Simulation summary

## Mg2Ru3O8 (C2/m)
r2SCAN+U results
net spin moment: 0.00 μB per atom